pristine Cu(111), ordered monolayer of the thiol C6HF5S (R-SH → RS* + ½ H2, R = pentafluorophenyl), 3.04 molecules per nm², 1 per cell by rev-vdW-DF2 (remark: not checked against measurements) -> work function of the bare surface 5.05 eV